First-principles data

Formula, Case, Method, Remark, Formation energy of the defect in the -1 charge state [eV]
single N-for-O substitution in an amorphous InGaZnO4 model obtained by cooling at 270 K ps⁻¹, "site: O, original neighbors: Zn 2.00 Å, Zn 2.00 Å, In 2.09 Å, Ga 2.26 Å, Fermi level: CBM, reference states: ½N2 and ½O2", DD-PBE0, "a learned potential made the glass; not checked against measurements, and a related check on crystals missed; one site in one model", 3.48